DFT results

wurtzite CdTe, strained +4.5% in shear between [0001] and [11-20] by PBEsol -> E_strained − E_unstrained 2.512 meV atom⁻¹, shear stress component 0.531 GPa
tetragonal Pd10InHgSe2 [I4/mmm], ε_biax = -2% in the (001) plane by PET-MAD-S 1.6 (machine-learned potential) -> E_strained − E_unstrained 6.342 meV atom⁻¹, direction-averaged in-plane stress σ_ip (positive for tension) -3.200 GPa
Pd5ZnBi [P4/mmm], +2% biaxial strain in the (001) plane by PET-MAD-S 1.6 (machine-learned potential) -> E_strained − E_unstrained 3.384 meV atom⁻¹, direction-averaged in-plane stress σ_ip (positive for tension) 1.486 GPa
monoclinic CrRu2Rh6 [C2/m], ε_biax = +1.2% in the (001) plane by SevenNet-0 (machine-learned potential) -> E_strained − E_unstrained 4.045 meV atom⁻¹, direction-averaged in-plane stress σ_ip (positive for tension) 3.763 GPa
AuCuBr6 [R-3], -1% biaxial strain in the (0001) plane by PBEsol -> E_strained − E_unstrained 0.318 meV atom⁻¹, direction-averaged in-plane stress σ_ip (positive for tension) -0.169 GPa
Sn2SeTe, freestanding sheet, isotropic in-plane strain of -2.4% by PBEsol -> E_strained − E_unstrained 12.71 meV atom⁻¹, average in-plane stress (tensile positive) -3.750 N/m
monoclinic W5Mo7 [P2/m], ε_biax = -1% in the (001) plane by PBEsol -> E_strained − E_unstrained 5.000 meV atom⁻¹, direction-averaged in-plane stress σ_ip (positive for tension) -5.104 GPa
tetragonal FeCo3Al2 [P4/mmm], uniaxial strain ∥ [001]: +1%, transverse dimensions constant by MACE-MPA-0 (machine-learned potential) -> E_strained − E_unstrained 0.956 meV atom⁻¹, tension-positive uniaxial stress 2.608 GPa
tetragonal V6AlGa [P-4m2], ε_biax = -1% in the (001) plane by PET-OMat-S (machine-learned potential) (remark: doubtful: this method may have relaxed the cell to another structure than the given one) -> E_strained − E_unstrained 2.433 meV atom⁻¹, direction-averaged in-plane stress σ_ip (positive for tension) -2.943 GPa
tetragonal Hf5Zn3 [P4/mmm], -3% biaxial strain in (001), no Poisson relaxation by PBEsol (remark: doubtful) -> E_strained − E_unstrained 29.36 meV atom⁻¹
monoclinic La2SiO5 [C2/c], ε_biax = -3% in the (001) plane by PET-OMat-S (machine-learned potential) -> E_strained − E_unstrained 13.16 meV atom⁻¹, direction-averaged in-plane stress σ_ip (positive for tension) -4.027 GPa
gray As, ε_biax = +2.4% in the (0001) plane by r2SCAN+rVV10 -> E_strained − E_unstrained 10.83 meV atom⁻¹, direction-averaged in-plane stress σ_ip (positive for tension) 3.340 GPa